formula, case, functional, remark, result
single In atom on free-standing monolayer 1H-MoSe2 with a single Mo vacancy, "adsorption configuration, supercell of 80 atoms excluding the adatom", r2SCAN+rVV10, -, HOMO energy relative to the vacuum level on the atom's side -5.44 eV; ε_LUMO relative to E_vac on the atom's side -4.79 eV
"free-standing monolayer 1H-MoTe2 with two Te vacancies, one in each face and as close as they can be", simulation cell: periodic layer of 61 atoms, HSE06+rVV10 on r2SCAN+rVV10 geometries, -, HOMO energy relative to the vacuum level -5.35 eV; lowest unoccupied eigenvalue aligned to the vacuum level -3.89 eV
isolated Nb atom on a suspended pristine 1T-SnS2 monolayer, "adsorption configuration, supercell of 48 atoms excluding the adatom", HSE06+rVV10 on r2SCAN+rVV10 geometries, the spin state depends on the k-mesh, HOMO energy relative to the vacuum level on the atom's side -5.12 eV; ε_LUMO relative to E_vac on the atom's side -4.79 eV
one tin atom on free-standing monolayer 1H-WSe2 with a vacancy of one tungsten and three of its selenium neighbours (cut from the upper face), "relaxed adsorption geometry, approach from above, periodic sheet of 77 atoms", HSE06+rVV10 on r2SCAN+rVV10 geometries, -, HOMO energy relative to the vacuum level on the atom's side -5.16 eV; ε_LUMO relative to E_vac on the atom's side -4.40 eV
single Cs atom on freestanding 1H-WSe2 monolayer with one Se vacancy in the top Se layer, "relaxed adsorption geometry, approach from above, periodic sheet of 80 atoms", HSE06+rVV10 on r2SCAN+rVV10 geometries, -, HOMO energy relative to the vacuum level on the atom's side -4.12 eV; ε_LUMO relative to E_vac on the atom's side -3.02 eV
lone hafnium atom on a free-standing one-layer 1T-HfS2 membrane with one missing S atom in the top face, "relaxed adsorption geometry, approach from above, periodic sheet of 47 atoms", r2SCAN+rVV10, -, HOMO energy relative to the vacuum level on the atom's side -4.95 eV; ε_LUMO relative to E_vac on the atom's side -4.54 eV
"one Pt atom on free-standing monolayer 1H-MoS2 with one S vacancy in the top face, under 2% biaxial tensile strain", "relaxed adsorption geometry, approach from above, periodic sheet of 80 atoms", r2SCAN+rVV10, -, HOMO energy relative to the vacuum level on the atom's side -5.86 eV; ε_LUMO relative to E_vac on the atom's side -4.68 eV
single Li adatom on a free-standing pristine 1H-WS2 monolayer, "adsorption configuration, supercell of 81 atoms excluding the adatom", HSE06+rVV10 on r2SCAN+rVV10 geometries, the spin state depends on the k-mesh, HOMO energy relative to the vacuum level on the atom's side -3.62 eV; ε_LUMO relative to E_vac on the atom's side -3.36 eV
single Hf adatom on a free-standing pristine 1H-MoS2 monolayer, "adsorption configuration, supercell of 81 atoms excluding the adatom", HSE06+rVV10 on r2SCAN+rVV10 geometries, -, HOMO energy relative to the vacuum level on the atom's side -4.63 eV; ε_LUMO relative to E_vac on the atom's side -3.91 eV
one Mg atom on free-standing pristine monolayer InSe, "where it lands, in a periodic sheet of 64 atoms", r2SCAN+rVV10, -, HOMO energy relative to the vacuum level on the atom's side -4.31 eV; ε_LUMO relative to E_vac on the atom's side -3.84 eV
one Ru atom on free-standing pristine monolayer 1H-MoSe2, "where it lands, in a periodic sheet of 81 atoms", HSE06+rVV10 on r2SCAN+rVV10 geometries, -, HOMO energy relative to the vacuum level on the atom's side -5.24 eV; ε_LUMO relative to E_vac on the atom's side -3.85 eV
one Cr atom on free-standing monolayer 1H-MoS2 with O in place of one S of the upper face, "where it lands from above, in a periodic sheet of 81 atoms", r2SCAN+rVV10, -, HOMO energy relative to the vacuum level on the atom's side -4.40 eV; ε_LUMO relative to E_vac on the atom's side -4.29 eV
one W atom on a substrate-free InSe single layer with an isolated Se vacancy in the uppermost Se plane, "relaxed adsorption geometry, approach from above, periodic sheet of 63 atoms", r2SCAN+rVV10, -, HOMO energy relative to the vacuum level on the atom's side -5.52 eV; ε_LUMO relative to E_vac on the atom's side -4.60 eV
lone bismuth atom on a free-standing one-layer 1T-SnS2 membrane with one missing S atom in the top face, "relaxed adsorption geometry, approach from above, periodic sheet of 47 atoms", HSE06+rVV10 on r2SCAN+rVV10 geometries, -, HOMO energy relative to the vacuum level on the atom's side -6.23 eV; ε_LUMO relative to E_vac on the atom's side -5.22 eV
single V adatom on a free-standing pristine 1H-MoSe2 monolayer, "adsorption configuration, supercell of 81 atoms excluding the adatom", HSE06+rVV10 on r2SCAN+rVV10 geometries, -, HOMO energy relative to the vacuum level on the atom's side -4.31 eV; ε_LUMO relative to E_vac on the atom's side -3.57 eV
one K atom on a substrate-free GaS single layer with an isolated S vacancy in the uppermost S plane, "relaxed adsorption geometry, approach from above, periodic sheet of 63 atoms", r2SCAN+rVV10, -, HOMO energy relative to the vacuum level on the atom's side -3.90 eV; ε_LUMO relative to E_vac on the atom's side -3.27 eV
one iridium atom on free-standing monolayer 1H-WS2 with a vacancy of one tungsten and three of its sulfur neighbours (cut from the upper face), "relaxed adsorption geometry, approach from above, periodic sheet of 77 atoms", HSE06+rVV10 on r2SCAN+rVV10 geometries, -, HOMO energy relative to the vacuum level on the atom's side -5.84 eV; ε_LUMO relative to E_vac on the atom's side -5.17 eV
one Zn atom on free-standing pristine monolayer GaS, "where it lands, in a periodic sheet of 64 atoms", HSE06+rVV10 on r2SCAN+rVV10 geometries, -, HOMO energy relative to the vacuum level on the atom's side -6.09 eV; ε_LUMO relative to E_vac on the atom's side -3.64 eV
isolated Cu atom on a suspended pristine 1T-ZrS2 monolayer, "adsorption configuration, supercell of 48 atoms excluding the adatom", r2SCAN+rVV10, the spin state depends on the k-mesh, HOMO energy relative to the vacuum level on the atom's side -5.26 eV; ε_LUMO relative to E_vac on the atom's side -5.13 eV
lone iron atom on a free-standing one-layer 1T-PtS2 membrane with one missing S atom in the top face, "relaxed adsorption geometry, approach from above, periodic sheet of 47 atoms", r2SCAN+rVV10, -, HOMO energy relative to the vacuum level on the atom's side -5.41 eV; ε_LUMO relative to E_vac on the atom's side -4.79 eV
lone molybdenum atom on a free-standing one-layer 1T-PtSe2 membrane with one missing Se atom in the top face, "relaxed adsorption geometry, approach from above, periodic sheet of 47 atoms", r2SCAN+rVV10, -, HOMO energy relative to the vacuum level on the atom's side -5.59 eV; ε_LUMO relative to E_vac on the atom's side -5.04 eV
"single Na atom on Se-deficient freestanding monolayer 1T-PtSe2, with a closest pair of Se atoms removed from the top and bottom surfaces", "adsorption configuration, supercell of 46 atoms excluding the adatom", r2SCAN+rVV10, -, HOMO energy relative to the vacuum level on the atom's side -4.72 eV; ε_LUMO relative to E_vac on the atom's side -4.23 eV
single Re atom on free-standing ML 1H-MoS2 with a pair of nearest-neighbour vacant S columns, "adsorption configuration, supercell of 77 atoms excluding the adatom", r2SCAN+rVV10, -, HOMO energy relative to the vacuum level on the atom's side -5.53 eV; ε_LUMO relative to E_vac on the atom's side -5.11 eV
single W atom on freestanding 1H-MoTe2 monolayer with one Te vacancy in the top Te layer, "relaxed adsorption geometry, approach from above, periodic sheet of 62 atoms", HSE06+rVV10 on r2SCAN+rVV10 geometries, -, HOMO energy relative to the vacuum level on the atom's side -5.05 eV; ε_LUMO relative to E_vac on the atom's side -4.10 eV